Computed values

## α-cristobalite SiO2(101) with 4.9 single silanols per nm², band of the symmetric C-H stretch of CH3 bonded to Al (3 modes per cell) at the reacting site after the step O-SiMe3* + [AlMe2(OiPr)]2 → O-Al2Me3(OiPr)2* + SiMe4 (earlier: SiMe3(NMe2) binds at O-H and loses NMe2 as HNMe2), 1.6 nm² cell
r2SCAN+rVV10 results
remark: the product may have lower forms
mean length of the stretching bonds: 1.097 Å
Cartesian force constant between the bond's two atoms (along the bond): 29.4 eV/Å²

## β-Si3N4(0001) with 6.0 NH2 and 6.0 NH per nm², band of the antisymmetric Si-N stretch of N bonded to Hf and two Si (one mode per cell) at the reacting site after the step N-HfCl3* + N2H4 → N-HfCl2(NHNH2)* + HCl (earlier: HfCl4 binds at N-H and loses Cl as HCl), 1.5 nm² cell
GGA-PBEsol results
remark: the product may have lower forms
mean length of the stretching bonds: 1.703 Å

## Si(100)-p(2×2) (clean, buckled dimers), band of the Si-N stretch of N bonded to two C and Si (mixed with the N-C stretch of CH3 bonded to N; one mode per cell) at the reacting site after the step Hf(NEtMe)4 → Hf(NEtMe)3* + NEtMe*, A_cell = 1.2 nm²
GGA-PBEsol results
remark: the product may have lower forms
mean length of the stretching bonds: 1.750 Å

## clean (0001) surface of ruthenium, band of the O-C stretch of CH3 bonded to O (one mode per cell) at the reacting site before the step OMe* + H* → MeOH (earlier: MeOH dissociates at a bond to H), A_cell = 1.0 nm²
GGA-PBEsol results
mean length of the stretching bonds: 1.429 Å